Task: estimate the DFT-r2SCAN result for AuInHfF6 (P21/c).
Answer: net magnetization 0.00 μ_B/atom

Q: What does DFT-r2SCAN give for CaB6 (Pm-3m)?
A: The net magnetization is 0.00 μ_B/atom.